DFT (PBEsol) gives the Pd6Fe2V(010) surface [Fmmm, #69] (thickness t = 11.2 Å) (remark: doubtful) an electronic DOS in a window of about ±0.2 eV centered on the Fermi energy of 0.836 states/eV per atom, a near-EF spin polarization of -52.48 % and a largest local spin magnetic moment μ_spin of 2.900 μ_B. OFR2 gives Zr2Hf2N3 [C2/m, #12] an electronic DOS in a window of about ±0.2 eV centered on the Fermi energy of 0.371 states/eV per atom. DFT (LDA) gives the point defect Cd_Al (12-fold site) in Al2Ag2Co [I4mm, #107] (substituted fraction x = 1/10) (remark: doubtful) a net spin magnetisation per cell of 1.52 μ_B. GFN1-xTB (tight binding) predicts that HfSiGe5C7 [Cm, #8] (remark: doubtful: it includes the strain energy of another functional's geometry) has an alloy formation enthalpy from the Imm2 parent compounds HfSi6C7 and HfGe6C7 of -61.46 meV atom⁻¹.